r²SCAN+rVV10 gives a neutral Ga antisite on the Al site (GaAl) (site 2 of 4) in InGa₃Al₄P₈ in R3m, No. 160 (48 atoms per supercell, pure elements as reference) a formation energy of 0.44 eV.